Calculated properties

We ran optB88-vdW//r2SCAN+rVV10 on the reaction O-H* + Ru(PhEt)(Et-chd) → O-Ru(PhEt)(Et-chd·H)* (Ru(PhEt)(Et-chd) = (1-ethyl-1,4-cyclohexadiene)(ethylbenzene)ruthenium) at a full inhibitor layer of butylphosphonic acid (bound by BuPO3H2 + OH* → PC4H10O3* + H2O; 3.4 per nm²), less one molecule per cell, on a-SiO$_2$ with an OH site density of 4.1 sites/nm² (1.45 nm² supercell) (remark: not checked against measurements; a spectator ligand has slipped on or left its metal; one patch of a glass that a learned potential made; the slab has a lower form) and found that its reaction energy from the separated reactants to the adsorbed products is 0.26 eV.

When an O atom (neighbours Ga at 1.92 Å (which has 5 O), In at 2.10 Å (3 O), In at 2.25 Å (5 O); 2.56 Å from the defect) at an O vacancy (charge +1; the missing O was bonded to 3 In; nearest metals In at 1.7 Å, In at 2.2 Å, In at 2.3 Å, Ga at 3.1 Å and Zn at 3.4 Å) in non-crystalline In–Ga–Zn oxide with [In]:[Ga]:[Zn] = 2:3:1 is calculated with DFT (r2SCAN) (remark: a learned potential made the glass; this form is never the stable one in HSE06), the atomic s spin population ρ$_s$ in the PAW sphere is 0.008 electrons and the p contribution to the atom's net spin in its projector augmented-wave (PAW) sphere is 0.094 electrons.

When the reaction O-H* + HfCp(NMe2)3 → O-Hf(C5H5)(NMe2)2* + HNMe2 (HfCp(NMe2)3 = (cyclopentadienyl)tris(dimethylamido)hafnium) at a full inhibitor layer of pyrrole (bound by pyrrole + OH* → C4H4N* + H2O; 3.3 per nm²) on a-HfO$_2$ with an OH site density of 6.7 sites/nm² (1.19 nm² supercell) is calculated with r2SCAN+rVV10 (remark: not checked against measurements; one patch of a glass that a learned potential made), the transition-state level, with the zero of energy at the separated reactants is 0.76 eV, the reaction barrier from the adsorbed state is 1.77 eV and the shift of the transition-state energy by the inhibitor, inhibited less uninhibited surface, each at its best site is 2.49 eV.

We ran r2SCAN+rVV10 on an unsupported 6-cation-layer (001) slab cleaved from ferroelectric o-ZrO$_2$ (Pca21) (polar axis: c, cell area: 27 Å², HCl uptake: 1 per face per cell, face labels: as-cut polarization) (remark: not checked against measurements; the film left that phase as it relaxed, and what it became depends on the search) and found that its avg. O bond length (O CN = 4, negative polar face) is 2.21 Å, its average Bader charge of O bonded to 4 cations at the negative polar face is -1.35 e, its average cation–OH bond length for 2-fold coordinated OH on the negative polar surface is 2.17 Å and its average Bader charge of OH coordinated to 2 cations on the negatively polarized surface is -0.68 e.